First-principles data

With DFT (PBEsol), we obtain for Rb2KAuO (space group P4/mmm, tetragonal) a bulk elastic modulus of 20 GPa. Calculations on ordered Hg0.75Zn0.25Se0.5Te0.5 (space group Pm, monoclinic) with PET-MAD-S 1.6 (machine-learned potential) yield a bulk elastic modulus of 43 GPa. With PBE+D3(BJ), we obtain for ordered InP0.75Sb0.25 (space group I-42m, tetragonal) a bulk elastic modulus of 58 GPa. Calculations on CuAlTe2 (space group R-3m) with SevenNet-l3i5 (machine-learned potential) yield a bulk elastic modulus of 59 GPa. With Stillinger-Weber (force field), we obtain for Zn3CdS4 (space group P-43m) a bulk elastic modulus of 85 GPa. Calculations on ordered Ga0.5Al0.5As0.25Sb0.75 (space group Cm, monoclinic) with DFT (PBEsol) yield a bulk elastic modulus of 57 GPa. With PET-OMAD-S (machine-learned potential), we obtain for GaAl5AsP5 (space group Pmm2, orthorhombic) a bulk elastic modulus of 79 GPa. With DFT (PBEsol), we obtain for HfTiAg (space group I4mm, tetragonal) a bulk elastic modulus of 125 GPa. Calculations on In4GaAlN6 (space group Cm, monoclinic) with GFN1-xTB (tight binding) yield a bulk elastic modulus of 83 GPa. With r2SCAN meta-GGA, we obtain for Sc2ZnGeO6 (space group R3, rhombohedral) a bulk elastic modulus of 154 GPa. With SevenNet-l3i5 (machine-learned potential), we obtain for ordered ZrMo0.5W0.5Te8 (space group I422, tetragonal) a bulk elastic modulus of 20 GPa. Calculations on ordered AlAs0.5Sb0.5 (space group Cm, monoclinic) with PET-MAD-S 1.6+D3(BJ) (machine-learned potential) yield a bulk elastic modulus of 60 GPa.